DFT results

thulium(II) telluride in P6̄m2, No. 187 was studied in r2SCAN, where its formation energy equals -1.43 eV per atom. Within r2SCAN, ordered Sc₀.₅Al₀.₅NbN₂ in P3̄m1, No. 164 is found to have a formation energy of -1.61 eV per atom. Within r2SCAN, TaNiP in P6̄2m, No. 189 is found to have a formation energy of -0.74 eV per atom. MnCoB in Fmmm, No. 69 was studied in r2SCAN, where its formation energy equals -0.22 eV per atom.